CrWO₄ (space group No. 65), (0 1 0) slab by DFT-r2SCAN -> specific surface energy 1.0 J m⁻²
HgCd₂SeS₂ (space group No. 36) by the study of doping limits (r2SCAN+rVV10, against HSE06's band edges) -> n-type doping limit (E_CBM − EF) -0.51 eV, p-type Fermi-level pinning energy above the valence-band maximum 0.09 eV
Ni₅B₂ (space group No. 15), interstitial Cl by DFT-r2SCAN (remark: with the framework broken) -> binding energy for single-Cl insertion -3.45 eV
Na₃Sr₃GaAs₄ (space group No. 186) by DFT-r2SCAN -> mass per unit volume 3.86 g/cm³, energy above the convex hull of competing phases -22 meV atom⁻¹, cohesive energy (E_coh) 3.09 eV/atom
Ag₃PO₄ (silver phosphate) (space group No. 218) by r2SCANh -> total magnetic moment per atom 0.0 μB per atom
Mn2Co2GeSi (space group Pmc21), transition: Curie by r2SCAN linear response -> Curie temperature TC in the mean-field approximation (linear-response method) 938 K, Weiss temperature from linear-response exchange parameters 585 K, magnon band width W_mag (linear-response method) 828 meV, spin-wave stiffness D from linear response 201 meV Å²
Pd₃Te₈ (space group No. 148) by DFT-r2SCAN -> incompressibility 65 GPa
palmierite-type Ba3Nb2O8 (space group R-3m), (11-23) surface by DFT-r2SCAN -> specific surface energy 0.7 J m⁻²
Ag5Hg (space group Cmmm), (151) surface by r2SCAN+rVV10 -> workfunction 4.4 eV
Hf₂Ni₃Si₄ (space group No. 64), (1 1 0) slab, without spin polarization by DFT-r2SCAN -> workfunction 4.5 eV
MgHgSn₂P₄ (space group No. 82) by r2SCAN+rVV10 -> crystal elongation from the Wulff construction 1.06, equilibrium morphology flatness 1, Wulff area fraction of the main facet family 30 %, ⟨γ⟩_Wulff 0.83 J m⁻², formation energy at a particle size of 5 nm -0.043 eV/atom, degree of sphericity of the equilibrium crystal habit 0.96
Sc₇Ni₃ (space group No. 186) by DFT-r2SCAN -> max. atomic moment 0.27 μ_B, magnetization 0.15 T, spin polarization ratio at the Fermi energy (absolute value) 27 %, FM stabilisation energy against the most favourable competing order 14 meV per magnetic atom
La₃Ir₂ (space group No. 148), (0001) slab by DFT-r2SCAN -> workfunction 2.6 eV
CuGa₁₅Si₁₆O₄₈ (space group No. 8) by DFT-r2SCAN -> total magnetic moment per atom 0.0 μB per atom
Ge₅Te₇ (space group No. 12) by r2SCAN+rVV10 -> mass per unit volume 6.07 g/cm³, energy above the convex hull of competing phases 94 meV atom⁻¹, cohesive energy (E_coh) 3.12 eV/atom, DOS at the Fermi level 0.35 per eV per atom
VCrB₄ (space group No. 191), (10-12) slab by DFT-r2SCAN -> specific surface energy 2.3 J m⁻²